Simulation summary

- antipolar orthorhombic (Pbca) ZrO2 with Ga on 6.25% of the cation sites and compensating vacancies on 1.56% of the O sites, clamped to the polar phase's (001) plane at +1% biaxial strain, in its own lowest orientation, one quasi-random Zr30Ga2O63 cell: HSE06 on r²SCAN+rVV10 geometries (remark: not checked against measurements) total energy relative to the ferroelectric orthorhombic (Pca2_1) film 13.2 meV per formula unit
- H3PO4-induced splitting of Si(OH)3-OSi(OH)3 (SiO2 model cluster) at its Si–O bond under aqueous conditions, no further explicit waters, etchant at 1 mol/L, associative path: PBE0-D3(BJ)/SMD//B3LYP-D4 (remark: this method missed its lab check) ΔG‡ at 25 °C (maximum rise in G from the reactants or any prior minimum) 84.3 kJ/mol, decadic logarithm of the Eyring–Polanyi rate per bond in s⁻¹ at 25 °C with etchant at 1 mol dm⁻³ -2.0
- the transition state of the gas-phase silylation Sc(N(CH3)2)3 + Si2H6 → Sc(N(CH3)2)2(SiH3) + SiH3N(CH3)2, singlet path, step 1 of 2: ωB97X-D3(BJ) magnitude of the imaginary vibrational frequency 80 cm⁻¹, Sc–H distance for the extra bond between the two reactants 2.14 Å, MBO of the extra Sc–H bond between the two reactants 0.22, total Hirshfeld charge of the reactant 1 fragment 0.03 e
- AlN, (Ca(Al)–Li(Al)) defect complex, charge -2, spin 1/2, about Cs symmetry, nucleus: Al with 4 N at 1.88 to 1.91 Å, 3.21 Å from the atom with the most spin: PBEsol on HSE06 geometries (remark: the isotropic part lacks core polarization) isotropic hyperfine parameter a for ²⁷Al 1.24 MHz, b(²⁷Al) = (A_∥ − A_iso)/2 0.56 MHz
- a free-standing (101) film of 8 cation layers cut from polar orthorhombic (Pca21) HfO2, polar axis c, with 3 HCl taken up on each face per 36 Å² cell: one-shot HSE06 on r²SCAN+rVV10 orbitals and geometries (remark: not checked against measurements; the bare film is only metastable; it may have no barrier to the lower form; sensitive to the arrangement of H; only metastable) Δ(E_vac − E_VBM) relative to the bare film (bulk VBM, mean of the two faces) 2.07 eV
- ZrSiO4 (space group I41/amd), N(O) defect, charge +3, spin 1, about C1 symmetry, nucleus: Zr with 8 O at 2.02 to 2.71 Å, 3.68 Å from the atom with the most spin: DD-PBE0 on HSE06 geometries (remark: this charge is never the stable one; a lower, rearranged state exists; the isotropic part is numerically unsure by about 3 MHz; the isotropic part lacks core polarization) isotropic ⁹¹Zr HFCC -0.98 MHz
- Sb on Hf's site in amorphous Hf41Si11N48, mean over sites: DFT (r2SCAN) (remark: not checked against measurements; a learned potential made the glass; some hops differ from the host atom's; only 2 sites gave a value; sites were chosen for an easy hop of the host's atom) binding energy of the solute–V_Hf pair at neighbouring sites (positive = bound) -0.84 eV, ΔQ relative to Hf self-diffusion (ΔE_m − E_b, vacancy mechanism, E_b > 0 for attraction) 0.06 eV
- GaAs, (N(As)–v(Ga)) defect complex, charge -3, C3v symmetry, local vibrational mode: the 2nd highest of 2: DFT (r2SCAN) ν_harm 307 cm⁻¹, vibrational wavenumber in the harmonic approximation using a cell with 64 sites and a single k point 307 cm⁻¹, harmonic wavenumber after ¹⁴N → ¹⁵N isotopic substitution at the defect N atom 303 cm⁻¹
- 3C-SiC (space group F-43m), Al migration by the vacancy mechanism, path: the lowest for long-range travel, on Si's site, paired with a vacancy of Si, charge -1: DFT (PBEsol) (remark: a change of spin could lower the barrier; the pair may not be bound; not checked against measurements) lowest eigenvalue of the saddle-point elastic dipole tensor relative to the orientation-averaged ground state (positive for lattice expansion) 2.3 eV, intermediate principal value of the saddle-point elastic dipole tensor relative to the orientation-averaged ground state (positive = expansive) 12.0 eV, highest principal value of the activation elastic dipole tensor (saddle point minus orientation-averaged ground state, positive for expansion) 30.2 eV
- hydroxylated β-Ga2O3(010) with 5.8 terminal and 5.8 bridging OH/nm², reaction O-Sn(NMe2)3* + H2O → O-Sn(NMe2)2(OH)* + HNMe2 (co-reactant's ligand exchange; following O-H* + Sn(NMe2)4 → O-Sn(NMe2)3* + HNMe2; the grafted Sn is bonded to one O and one OH of the surface), 1.37 nm² cell: HSE06-D3(BJ)//r²SCAN+rVV10 (remark: r2SCAN+rVV10 missed its lab check on barriers; a higher saddle may lie on the way; the reference surface relaxed to a lower form; the saddle may be that of another motion) forward reaction barrier from the adsorbed state 1.42 eV, saddle-point energy relative to the separated reactants 0.64 eV, reverse activation energy from the adsorbed products 0.64 eV
- the reaction cyclo[C(CH3)(O)CHCHCHCH]* → CH3C(O)CHCHCHCH* on Pt(111): r²SCAN+rVV10//rev-vdW-DF2 (remark: the same calculation in rev-vdW-DF2 missed its lab check) forward barrier E_a,fwd, referenced to the adsorbed reactant 0.89 eV
- reaction H2* → 2 H* on Ru(10-15) precovered with 1.2 cymene per nm², 1.69 nm² cell, cymene: p-cymene: harmonic transition-state theory on RPBE//rev-vdW-DF2 (remark: an adsorbed state may be short-lived; it may split as it lands) log10 of the forward rate constant in s⁻¹ at 200 °C 13.0, log10 of the forward rate constant in s⁻¹ at 300 °C 13.1, log10 of the forward rate constant in s⁻¹ at 400 °C 13.1